formula & space group & theory & remark & WSe$_{3}$–MoSe$_{3}$ mixing energy (P4/ncc endmembers as reference) [meV/atom] \\
\hline
ordered Mo$_{0.5}$W$_{0.5}$Se$_{3}$ & #103 & GFN1-xTB (tight binding) & doubtful: the cell and its end members may not have kept one structure & -4.742 \\